Within optB88-vdW//rev-vdW-DF2, the process Al(Me-amd)(CH3)2_ad → Al(Me-amd)(CH3)_ad + CH3_ad on the Al/Rh-terminated RhAl(110) slab (Me-amd: N,N'-dimethylacetamidinate) (remark: the same calculation in rev-vdW-DF2 missed its lab check) is found to have an activation barrier from the adsorbed reactant of 0.25 eV and an energy of the transition state relative to the gas-phase reactant of -1.48 eV.

Y on Ga's site in InGaZnO4 (space group P2/m) (with its cations ordered, in its lowest form at each charge) was studied in HSE06 hybrid DFT (remark: not checked against measurements), where its change in formation energy at a hydrostatic volume change of -1.5% (charge 0) equals 222 meV, its change in formation energy at a hydrostatic volume change of +1.5% (charge 0) equals -216 meV, its change in formation energy at -2% biaxial strain in the (001) plane (charge 0) equals 158 meV, its change in formation energy at +2% biaxial strain in the (001) plane (charge 0) equals -95 meV, its change in formation energy at -1% strain under uniaxial stress along [100] (charge 0) equals 3 meV and its change in formation energy at +1% strain under uniaxial stress along [100] (charge 0) equals -2 meV.

Within ωB97M-V//ωB97X-D3(BJ), gaseous Os(OH)2⁺ (doublet, cation of: dihydroxoosmium) (remark: a ground state's spin is unsure) is found to have an electronic energy of the quartet relative to the doublet of 0.17 eV.

an isolated neutral Na–Ag atom pair (lowest electronic state found, unrestricted calculation) was studied in scalar-relativistic r2SCAN, where its net number of unpaired spins (1.3 Å apart) equals 0.00, its net number of unpaired spins (1.4 Å apart) equals 0.00, its net number of unpaired spins (1.5 Å apart) equals 0.00, its net number of unpaired spins (1.6 Å apart) equals 0.00, its net number of unpaired spins (1.8 Å apart) equals 0.00 and its net number of unpaired spins (2 Å apart) equals 0.00.

Within ωB97M-V/C-PCM//B3LYP-D4, H3PO4 + GeF3(OSiH3) → P(O)(OH)2(OGeF3) + SiH3(OH) (in water) (pure water as a continuum only, non-dissociated solutes at 1 mol/L) (remark: checked against only a few measurements) is found to have a Gibbs energy of reaction at 25 °C of 22.7 kJ/mol.

Within r2SCAN-D4//ωB97X-D3(BJ), the gas-phase dissociation AlMe2(CH2tBu) → AlMe(CH2tBu) + CH3 (remark: not checked against measurements) is found to have a bond dissociation energy at 0 K of 3.23 eV.

Within PBEsol ΔSCF on r2SCAN geometries, Ir on Hf's site in monoclinic HfO2 (space group P21/c) (charge -1, atom: O with 3 Hf at 2.06 to 2.11 Å, 2.9 Å from the defect) (remark: such values missed their lab check) is found to have a core-level O 1s binding-energy shift (relative to the same site in the perfect crystal) of -0.92 eV and a core-level O 1s binding-energy shift (relative to the mean over O's sites in the perfect crystal) of -0.68 eV.

The C–C complex (C_i–C_i) in diamond cubic Si (charge -1, spin 1/2, about Cs symmetry, nucleus: C with 3 Si at 1.77 to 1.81 Å, part of the defect, 2.66 Å from the atom with the most spin) was studied in HSE06 hybrid DFT, where its principal ¹³C hyperfine value (smallest in size) equals -0.54 MHz, its principal ¹³C hyperfine value (middle in size) equals -0.82 MHz, its principal ¹³C hyperfine value (largest in size) equals -2.32 MHz and its core-polarization part of the isotropic ¹³C hyperfine coupling equals -0.58 MHz.

a (001)-oriented SrRuO3/P4mm-BaTiO3/SrRuO3 heterostructure with SrO-terminated electrodes under short-circuit boundary conditions (film: 17 cation layers, termination: TiO2, biaxial strain: -3%, electrodes: SrRuO3 (cubic perovskite) strained to the film, model: abrupt single-domain, layer order: interface to interface in the direction of P) was studied in r2SCAN+rVV10 (remark: not checked against measurements), where its density of states at the Fermi level in cation plane 1 equals 0.0052 per eV per cation, its density of states at the Fermi level in cation plane 2 equals 0.00050 per eV per cation, its density of states at the Fermi level in cation plane 3 equals 3.1e-05 per eV per cation, its density of states at the Fermi level in cation plane 4 equals 2.5e-06 per eV per cation, its density of states at the Fermi level in cation plane 5 equals 7.6e-07 per eV per cation and its density of states at the Fermi level in cation plane 6 equals 3.4e-08 per eV per cation.

the surface reaction C5H4(C2H5)* → cyclo[C(CHCH3)CHCHCHCH]* + H* on the (211) facet of Ir was studied in r2SCAN+rVV10//rev-vdW-DF2 (remark: the same calculation in rev-vdW-DF2 missed its lab check; the barrier may be too low, as DFT didn't follow the whole path), where its activation barrier from the adsorbed reactant equals 0.42 eV.

Within r2SCAN ΔSCF on r2SCAN+rVV10 geometries, a C atom (in C8H11O2Si; bonded to 3 H and O; one of 2 alike) of the adsorbed product of the step O-H* + SiPh(OMe)3 → O-SiPh(OMe)2* + MeOH on amorphous SiO2 bearing 4.1 OH groups per square nanometer (coverage 0.69 × 10¹⁴ cm⁻²) (remark: not checked against measurements; one small patch, and a learned potential made the glass; the surface is metastable, as it has a lower form; the product may have lower forms) is found to have a core-level C 1s binding-energy shift (relative to C bonded to 3 H and O in gaseous SiPh(OMe)3) of 0.25 eV, an initial-state part of the C 1s shift (relative to C bonded to 3 H and O in gaseous SiPh(OMe)3) of 0.76 eV and a final-state (screening) part of the C 1s shift (relative to C bonded to 3 H and O in gaseous SiPh(OMe)3) of -0.51 eV.

Within r2SCAN ΔSCF on r2SCAN+rVV10 geometries, a surface O atom (bonded to 6 La; 2.0 Å below the adsorbate-free surface's top heavy atom) beside the adsorbed product of the step MoO2Cl2 → MoO2Cl* + Cl* on hexagonal La2O3 with a bare (0001) surface (coverage 0.83 × 10¹⁴ cm⁻²) (remark: its lab check passed, but had no case like this; the product may have lower forms; a little less sure, as it converged slowly) is found to have a core-level O 1s binding energy (from the vacuum level of the adsorbate-free surface, calibrated to one measured line) of 532.79 eV.

Within r2SCAN+rVV10, a surface Mo atom (bonded to O, H and 10 Mo; 1.2 Å below the adsorbate-free surface's top heavy atom; one of 5 alike) beside reacted trisilylamine (split into H6NSi3 (on Mo and O) and 3 × H (on Mo)) on Mo(110), with half a layer of O in threefold hollows (2×1) (coverage 0.89 per nm²) (remark: other products may be lower) is found to have a bond length Mo-O of 2.03 Å, a bond length Mo-H of 2.07 Å, a shortest bond length Mo-Mo of 2.62 Å and a longest bond length Mo-Mo of 3.23 Å.

Within rev-vdW-DF2, the reaction Al(hfac)(CH3)* → Al(hfac)* + CH3* on Ru(0001) (hfac: hexafluoroacetylacetonate) (remark: this method missed its lab check) is found to have an activation barrier from the adsorbed reactant of 0.89 eV.

Bi at the C position in zincblende SiC was studied in r2SCAN meta-GGA, where its unpaired electrons (charge +2) equals 1, its unpaired electrons (charge +1) equals 0.0 and its local moment on the Bi atom (charge +2, in its PAW sphere) equals 0.29 μB.

Within detailed balance with unit sticking on optB88-vdW//rev-vdW-DF2, PF3 adsorbed on RhSi(011) (MnP type, b < a < c setting) with Si termination (remark: the same calculation in rev-vdW-DF2 missed its lab check on binding energies) is found to have a log10 of the desorption rate constant in s⁻¹ (200 °C) of 4.9, a log10 of the desorption rate constant in s⁻¹ (300 °C) of 6.9 and a log10 of the desorption rate constant in s⁻¹ (400 °C) of 8.2.